Calculated properties

We ran HSE06 on CaLaAgSe3 [No. 11] (on the lattice of CaLaAgTe3) and found that its calculated E_g^dir is 2.234 eV.
We ran HSE12s on Zr2Se [No. 164] (on the lattice of Zr2S) and found that its density of electronic states g(E) within roughly 0.2 eV on either side of the Fermi level is 0.255 states/eV per atom and its mean Fermi velocity ⟨v_F⟩ is 4.257 10⁵ m/s.
We ran PBEsol on AgTaO3 [C2/m] (-0.8% biaxial strain in the (010) plane) and found that its lowest optical phonon frequency at Γ (imaginary shown as negative) is 37.73 cm^-1, its mean high-frequency relative permittivity is 5.193 and its zero-frequency electronic refractive index (directional average) is 2.279.
When ZrVSi [No. 129] is calculated with PBEsol+DMFT, the maximum long-time d-shell magnetic moment in the paramagnetic phase is 0.178 μ_B, the largest instantaneous d-shell moment m_inst is 1.853 μ_B and the quasiparticle mass enhancement is 1.185.
We ran r2SCAN+D3(BJ) on Cu2MoBr6 [No. 148] (+1.2% biaxial strain in the (0001) plane) and found that its lowest optical phonon frequency at Γ (imaginary shown as negative) is 46.01 cm^-1.
When Li2Sr2PAs [No. 187] is calculated with DD-r2SCANH, the calculated E_g^dir is 2.317 eV.
We ran PET-OMAD-S (machine-learned potential) on Sr2CaPbS4 [P2/m] and found that its V/N is 25 A^3/atom.
When Ru4NiPdAl4 [No. 38] (-1.5% uniaxial strain along [001], other dimensions held) is calculated with HSE06, the density of electronic states g(E) within roughly 0.2 eV on either side of the Fermi level is 0.675 states/eV per atom, the E_strain is 3.010 meV atom⁻¹ and the σ_uniaxial (tensile > 0) is -4.926 GPa.
We ran PBE0 on InGa3P4 [No. 6] (at 1.5 GPa) (remark: without LO-TO splitting) and found that its top zone-centre optical mode is 398 cm^-1.
When Zn4Cu [No. 139] (on the lattice of Pt4Cu) is calculated with BEEF-vdW, the density of electronic states g(E) within roughly 0.2 eV on either side of the Fermi level is 0.311 states/eV per atom.
We ran PBEsol on Hf2S (dihafnium sulfide) [No. 194] (remark: doubtful) and found that its density of electronic states g(E) within roughly 0.2 eV on either side of the Fermi level is 0.451 states/eV per atom.
In the lab, unstrained IrO2 (rutile, P42/mnm) shows a = 4.49, c = 3.14 Å. In the lab, unstrained IrO2 (tetragonal, P42/mnm) shows a density of 11.7 g/cm³ (298 K). We ran r2SCAN on rutile iridium(IV) oxide (+2% uniaxial strain along [110]) and found that its lattice parameter a is 4.531 Å, its cell parameter along the c axis is 3.143 Å, its ρ_calc is 11.54 g cm⁻³, its mean distance to the closest neighbouring atom is 1.971 Å, its minimum first-shell coordination distance d_min of Ir is 1.952 Å and its longest Ir bond length in the first coordination shell is 2.006 Å.